Formula, Case, Theory, Remark, E_TS − E(separated reactants) [eV], Activation energy from the adsorbed state [eV]
amorphous HfO2 with 6.7 OH per nm², "reaction [C6H5N]H* + ZrCp(NMe2)3 → [C6H5N]Zr(C5H5)(NMe2)2* + HNMe2 (ZrCp(NMe2)3 = (cyclopentadienyl)tris(dimethylamido)zirconium) at a full inhibitor layer of aniline (bound by aniline + OH* → C6H6N* + H2O; 4.2 per nm²), 1.19 nm² cell", rev-vdW-DF2//r2SCAN+rVV10, "not checked against measurements; from a constrained structure, not a true saddle; one patch of a glass that a learned potential made", 2.98, 3.64